Relaxed structures from a DFT study of gaseous Y(NH2)(OEt)2; name: amidodiethoxoyttrium

They can include metastable forms and fragments. An ion may have rearranged or come apart. Learned potentials proposed many of the starting structures.

The neutral form of Y(NH2)(OEt)2 (4 C, 12 H, 1 N, 2 O and 1 Y atoms, singlet), relaxed in ωB97X-D3(BJ):
20
pbc="F F F"
Y -0.36 -1.077 0.698
N -1.844 -2.438 1.484
H -2.282 -3.211 0.995
H -2.248 -2.429 2.414
C 0.537 2.812 1.952
C 0.78 1.488 2.668
O 0.296 0.404 1.932
H 0.922 3.66 2.543
H -0.542 2.97 1.788
H 1.039 2.818 0.971
H 0.294 1.514 3.664
H 1.865 1.365 2.851
C -0.234 -0.554 -3.474
C 0.636 -1.418 -2.568
O 0.227 -1.343 -1.235
H -1.287 -0.878 -3.418
H 0.093 -0.623 -4.524
H -0.182 0.503 -3.166
H 1.693 -1.095 -2.659
H 0.597 -2.469 -2.915

The cation of Y(NH2)(OEt)2 (4 C, 12 H, 1 N, 2 O and 1 Y atoms, charge +1, doublet), relaxed in ωB97X-D3(BJ):
20
pbc="F F F"
Y 0.545 -1.692 0.999
N -1.676 -2.633 1.525
H -2.242 -3.236 0.92
H -2.268 -2.371 2.321
C 0.478 2.285 1.036
C 0.411 1.408 2.274
O 0.465 0.029 1.937
H 0.433 3.349 1.317
H -0.364 2.075 0.358
H 1.419 2.119 0.488
H -0.523 1.593 2.831
H 1.249 1.631 2.956
C 0.045 0.168 -2.48
C 0.47 -1.282 -2.328
O 0.512 -1.669 -0.962
H -0.962 0.329 -2.061
H 0.018 0.451 -3.544
H 0.749 0.841 -1.965
H 1.47 -1.442 -2.765
H -0.23 -1.952 -2.857

The anion of Y(NH2)(OEt)2 (4 C, 12 H, 1 N, 2 O and 1 Y atoms, charge -1, doublet), relaxed in ωB97X-D3(BJ):
20
pbc="F F F"
Y 0.248 -1.785 1.059
N -1.819 -2.437 1.429
H -2.386 -3.026 0.83
H -2.394 -2.199 2.23
C 0.52 2.276 1.097
C 0.593 1.372 2.33
O 0.526 0.034 1.999
H 0.57 3.345 1.374
H -0.421 2.099 0.551
H 1.354 2.052 0.412
H -0.234 1.65 3.022
H 1.535 1.594 2.879
C -0.092 0.064 -2.536
C 0.571 -1.296 -2.31
O 0.53 -1.68 -0.985
H -1.147 0.029 -2.216
H -0.057 0.362 -3.6
H 0.414 0.839 -1.938
H 1.622 -1.244 -2.673
H 0.066 -2.05 -2.955

The neutral form of Y(NH2)(OEt) (2 C, 7 H, 1 N, 1 O and 1 Y atoms, doublet), relaxed in ωB97X-D3(BJ):
12
pbc="F F F"
Y 1.592 -1.384 1.148
N -0.137 -2.503 1.694
H -0.155 -3.341 2.266
H -1.1 -2.311 1.441
C -0.793 1.165 -0.916
C 0.716 1.269 -0.758
O 1.223 0.216 0.017
H -1.179 1.991 -1.52
H -1.281 1.193 0.062
H -1.06 0.224 -1.406
H 1.197 1.257 -1.744
H 0.976 2.224 -0.284

The cation of Y(NH2)(OEt) (2 C, 7 H, 1 N, 1 O and 1 Y atoms, charge +1, singlet), relaxed in ωB97X-D3(BJ):
12
pbc="F F F"
Y 1.325 -1.603 1.268
N -0.609 -2.252 1.632
H -1.447 -1.814 1.259
H -0.93 -3.034 2.196
C -0.554 1.183 -0.915
C 0.943 1.057 -0.723
O 1.254 -0.058 0.119
H -0.777 2.037 -1.559
H -1.056 1.341 0.043
H -0.962 0.286 -1.387
H 1.453 0.904 -1.678
H 1.359 1.952 -0.255

The anion of Y(NH2)(OEt) (2 C, 7 H, 1 N, 1 O and 1 Y atoms, charge -1, singlet), relaxed in ωB97X-D3(BJ):
12
pbc="F F F"
Y 1.626 -1.407 1.157
N -0.147 -2.524 1.717
H -0.098 -3.358 2.297
H -1.125 -2.373 1.498
C -0.801 1.197 -0.927
C 0.717 1.259 -0.77
O 1.196 0.212 -0.003
H -1.171 2.031 -1.535
H -1.281 1.237 0.054
H -1.089 0.257 -1.407
H 1.182 1.245 -1.769
H 0.99 2.223 -0.312
